Computed values

r²SCAN run on ordered Si0.5Ge0.125Sn0.375 (space group No. 8), -1.2% biaxial strain in the (001) plane finished: density of electronic states g(E) within roughly 0.2 eV on either side of the Fermi level = 0.017 states/eV per atom, strain energy = 2.853 meV per atom, average of the two in-plane principal stresses (tension taken as positive) = -1.508 GPa
LDA run on TaNiAl2 intermetallic (space group No. 119), +1% uniaxial strain along [110] finished: density of electronic states g(E) within roughly 0.2 eV on either side of the Fermi level = 0.750 states/eV per atom, average vF = 3.172 10⁵ m/s, strain energy = 1.042 meV per atom
GGA-PBEsol run on Ta2WC3 (space group Immm) finished: density of electronic states g(E) within roughly 0.2 eV on either side of the Fermi level = 0.367 states/eV per atom
GGA-PBEsol run on Co3Sn2 intermetallic (space group No. 166), +4.5% biaxial strain in the (0001) plane finished: density of electronic states g(E) within roughly 0.2 eV on either side of the Fermi level = 1.225 states/eV per atom, spin polarisation of the electronic states near the Fermi level = -41.27 %, largest atomic spin magnetic moment = 0.548 μB, strain energy = 51.51 meV per atom, average of the two in-plane principal stresses (tension taken as positive) = 11.07 GPa
GGA-PBEsol run on AgTiAl2 intermetallic (space group No. 187) finished: density of electronic states g(E) within roughly 0.2 eV on either side of the Fermi level = 0.507 states/eV per atom, average vF = 3.705 10⁵ m/s
r²SCAN run on VTaO4 (vanadium tantalum oxide) (space group No. 65) finished: density of electronic states g(E) within roughly 0.2 eV on either side of the Fermi level = 0.347 states/eV per atom, spin polarisation of the electronic states near the Fermi level = 96.66 %, largest atomic spin magnetic moment = 1.478 μB
rSCAN run on AgAl (space group R-3m), -1.2% biaxial strain in the (0001) plane finished: density of electronic states g(E) within roughly 0.2 eV on either side of the Fermi level = 0.285 states/eV per atom, average vF = 10.30 10⁵ m/s
GGA-PBE run on SnGe5Si2 (space group R3m), +1.5% biaxial strain in the (0001) plane finished: density of electronic states g(E) within roughly 0.2 eV on either side of the Fermi level = 0.046 states/eV per atom, strain energy = 4.541 meV per atom, average of the two in-plane principal stresses (tension taken as positive) = 2.026 GPa
GGA-PBEsol run on Y2AgGa intermetallic (space group No. 123), at 3 GPa finished: density of electronic states g(E) within roughly 0.2 eV on either side of the Fermi level = 0.650 states/eV per atom, average vF = 3.441 10⁵ m/s
LDA run on Fe2Co4InAl intermetallic (space group No. 166), +1.2% biaxial strain in the (0001) plane (remark: doubtful) finished: density of electronic states g(E) within roughly 0.2 eV on either side of the Fermi level = 0.342 states/eV per atom, spin polarisation of the electronic states near the Fermi level = 22.19 %
GGA-PBEsol run on NbMo intermetallic (space group No. 65) finished: density of electronic states g(E) within roughly 0.2 eV on either side of the Fermi level = 0.605 states/eV per atom, average vF = 7.904 10⁵ m/s
r²SCAN run on PtPdGeSi (space group No. 11), +1% biaxial strain in the (100) plane finished: density of electronic states g(E) within roughly 0.2 eV on either side of the Fermi level = 0.270 states/eV per atom, strain energy = 2.261 meV per atom, average of the two in-plane principal stresses (tension taken as positive) = 2.349 GPa
GGA-PBEsol run on WSO6 (space group No. 123), at 3 GPa finished: density of electronic states g(E) within roughly 0.2 eV on either side of the Fermi level = 0.435 states/eV per atom
r²SCAN run on ScCoGa5 intermetallic (space group No. 123) finished: density of electronic states g(E) within roughly 0.2 eV on either side of the Fermi level = 0.278 states/eV per atom
GGA-PBEsol run on TaNb2VC2 (tantalum niobium vanadium carbide) (space group No. 8) finished: density of electronic states g(E) within roughly 0.2 eV on either side of the Fermi level = 0.384 states/eV per atom
WC run on AgBiSe2 (silver bismuth selenide) (space group No. 123) finished: density of electronic states g(E) within roughly 0.2 eV on either side of the Fermi level = 0.261 states/eV per atom